First-principles data

crystal, symmetry, method, result
monoclinic Na2NiO6Os, P2_1/c, r2SCAN+U, total magnetic moment per atom 0.00 μB/atom
monoclinic TcO(SO4)·H2O, C2, r2SCAN, largest atom-resolved magnetic moment 1.15 μ_B; net magnetization 0.00 T; FM stabilisation energy against the most favourable competing order -331 meV per magnetic atom